Computed values

formula, space group, case, functional, work function [eV]
MgCuAl2, Cmcm, "(001) surface, 10.7 Å film", PBE+D3(BJ), 4.34
Ni2CuSn, Ama2, "(100) surface plane, 4.2 Å thin film", PBE, 4.51